DFT results

Co₂TaTi in P4/mmm, -4.5% uniaxial strain along [001] / r2SCAN meta-GGA / volume 13.3 Å³/atom